Simulation summary

PBEsol on rescaled r2SCAN geometries run on Ta4N5 (space group I4/m) finished: E_form = -1.3 eV atom⁻¹
PBEsol ΔSCF on HSE06 geometries run on Si3N4 on polar GaN surfaces, N atom (bonded to 2 Si at 1.73 to 1.77 Å and 1 Ga at 1.92 Å; 2.5 Å from the defect's centre; 1.2 Å into the amorphous Si3N4 from the interface at the Ga face (0001) of GaN) at an N vacancy (charge -1; 3.4 Å into the amorphous Si3N4 from the interface at the Ga face (0001) of GaN) in a stack (remark: atoms' shifts narrowly missed their lab check; one small model of the interface; includes this model's interface dipole) finished: N 1s CLS vs. the mean BE in the defect-free GaN interior = -0.86 eV, initial-state contribution to the N 1s core-level shift relative to the mean line position inside defect-free GaN = -1.27 eV, final-state contribution to the N 1s binding-energy shift relative to the mean line inside defect-free GaN = 0.41 eV
LAK on r2SCAN geometries run on a-InGaZnO (In:Ga:Zn = 1:4:1), Zn atom (bonded to 4 O; to 5 O without the defect; 3.76 Å from the defect) at interstitial H (charge -1; as a hydroxyl; nearest metals In at 2.4 Å, Ga at 2.5 Å, Ga at 2.7 Å, In at 2.8 Å and In at 2.8 Å) (remark: such values missed their lab check; a learned potential made the glass; metals trap two of the electrons, and in HSE06 such forms are almost never as stable as charge +1; includes a lasting rearrangement of the glass) finished: QCC C_Q for Zn-67 = 13.2 MHz
r2SCAN+rVV10//rev-vdW-DF2 run on adsorbed CH3NH2 splitting into adsorbed CH3 and NH2 on the η2-CuAl(001) slab (Al/Cu-terminated, axes b < c < a) (remark: not checked against measurements) finished: reaction energy relative to isolated adsorbed species, without coadsorbate interactions = -0.90 eV
HSE06 run on lanthanum- and yttrium-doped Pca2_1 HfO2 with the two dopants on 3.12% and 3.12% of the cation sites respectively and 1.56% of the O sites vacant for charge compensation, zero stress, single Hf30LaYO63 SQS, single domain, axis 1 ∥ long axis, axis 3 ∥ P (fluorite reference) (remark: not checked against measurements) finished: 33 component of the piezoelectric strain tensor d = -1.9 pm/V, 31 component of the piezoelectric strain tensor d = -3.5 pm/V, 32 component of the piezoelectric strain tensor d = -2.1 pm/V, 15 component of the piezoelectric strain tensor d = -3.7 pm/V, 24 component of the piezoelectric strain tensor d = 5.2 pm/V, clamped-film piezoelectric coefficient d33,f along c = -3.50 pm/V
RPBE//r2SCAN+rVV10 run on NH2/NH-terminated β-Si3N4(0001) (6.0 NH2/nm², 6.0 NH/nm²), etch step (*N)2(*NH)Si(OH) + HCl(g) → (*N)2(*NH)SiCl + H2O(g) (HCl replacing OH), lateral cell size: 1.50 nm² (remark: not checked against measurements) finished: ΔE (separated reactants → separated products) = 0.29 eV, reaction energy from separated reactants to adsorbed products = 0.25 eV, energy required to desorb the volatile reaction product = 0.04 eV
LDA run on 8-formula-unit BaTiO3 perovskite supercell with 2 Sr substituted for Ba and 2 Zr for Ti, one quasi-random cell, stress-free, space group Cm, pseudocubic axes a ≤ b ≤ c, single domain at 0 K and fixed strain (remark: the same calculation in r2SCAN+rVV10 missed its lab check; the cell is polar, so this may be a frozen ferroelectric's response; its symmetry isn't settled) finished: average static permittivity ⟨ε_s⟩ = 60.5, zero-frequency relative permittivity along a = 73.2, static permittivity in the b direction = 73.2, static permittivity parallel to the c axis = 35.2
PBEsol on HSE06 geometries run on zinc blende SiGe, substitutional Hg on the Si site, an ordered alloy, charge -1, spin 1/2, about Cs symmetry, nucleus: Ge with 4 Si at 2.39 to 2.40 Å, 3.82 Å from the atom with the most spin (remark: sensitive to the k-mesh; the isotropic part lacks core polarization) finished: isotropic hyperfine coupling A_iso of the ⁷³Ge nucleus = -5.83 MHz, b(⁷³Ge) (hyperfine tensor with A∥ = a + 2b) = -1.58 MHz
HSE06 run on monoclinic HfO2, Cu–Sn defect pair (Cu_i–Sn_Hf), charge 0, spin 1/2, about C1 symmetry, nucleus: Sn with 5 O at 2.03 to 2.21 Å and 1 Cu at 2.45 Å, part of the defect and with the most spin (remark: this charge is never the stable one; the isotropic part lacks core polarization) finished: ¹¹⁹Sn isotropic hyperfine parameter = -20372 MHz, anisotropic ¹¹⁹Sn hyperfine coupling constant b (A∥ = a + 2b) = -129 MHz
r2SCAN on HSE06 geometries run on rutile SnO2 (space group P42/mnm), In–In defect pair (In_Sn–In_Sn), charge 0, spin 1, about Cs symmetry, nucleus: Sn with 6 O at 2.05 to 2.08 Å, 7.4 Å from the atom with the most spin, mean of 2 alike finished: net spin within the atom's Voronoi cell = 0.000 electrons
PBEsol run on (101)-oriented alpha-cristobalite SiO2 with 4.9 Q3 Si-OH surface sites per nm², band of the C-C stretch of CH bonded to two C and Ru (mixed with the bend of CH bonded to two C and Ru; the higher in wavenumber of 2 such; 2 modes per cell) at the reacting site after the step O-H* + RuCp2 → O-Ru(C5H5)* + CpH, slab model with a cell area of 1.6 nm² (remark: such values missed their lab check in r2SCAN+rVV10; the product may have lower forms) finished: intensity-weighted harmonic frequency ΣI_iω_i/ΣI_i = 1352 cm⁻¹
DD-r2SCAN run on rhombohedral LaAlO3 (space group R-3c), vanadium (V, which isn't a vacancy) on Al's site, net spin 0 μB at charge +2 and 1 μB at charge +1 (remark: such values missed their lab check) finished: emission FWHM at 0 K for electron capture in charge state +2 = 0.55 eV, 0 K emission peak width (FWHM) for capture of a VBM hole by the +1 charge state = 0.54 eV
r2SCAN run on m-ZrO2, Nb–Cl defect pair (Nb_Zr–Cl_O), ground-state configuration in each charge state (remark: not checked against measurements) finished: relaxation volume (charge state +1, electron reservoir at the VBM) = -0.6 Å^3, relaxation volume ΔV_rel of the +1 charge state, Fermi energy at the conduction band edge = -0.5 Å^3
a mean-field microkinetic model on rev-vdW-DF2 (worse than guessing on published processes) run on Ru growth on Ru(0001) by thermal ALD, half-cycle A: Ru(Me-amd)2(CO)2, half-cycle B: H2O, doses: 10 Pa for 2 s then 100 Pa for 10 s, with 5 s purges, Me-amd: N,N'-dimethylacetamidinate (remark: this model missed its lab check; the precursor already loosens a ligand as it lands; the model has no sink for the precursor's carbon, so any that stays limits growth; self-limited growth) finished: net Ru growth per cycle at 300 °C = 4.1 atoms/nm², net Ru growth per cycle at 400 °C = 5.1 atoms/nm²
HSE06 on r2SCAN geometries run on a-InGaZnO (In:Ga:Zn = 2:3:1), O atom (bonded to 1 In and 3 Ga at 1.81 to 2.28 Å), defect-free, melt-quenched sample 8 (remark: such values missed their lab check; a learned potential made the glass) finished: ¹⁷O C_Q = -2.23 MHz
DD-PBE0 on HSE06 geometries run on hexagonal GaN, F–Mn defect pair (F_i–Mn_Ga), charge +1, spin 1, about Cs symmetry, nucleus: Ga with 4 N at 1.93 to 2.01 Å, 3.24 Å from the atom with the most spin, mean of 2 alike (remark: may be spin-contaminated) finished: ⁶⁹Ga quadrupolar coupling constant C_Q = 18.1 MHz, net spin within the atom's Voronoi cell = 0.008 electrons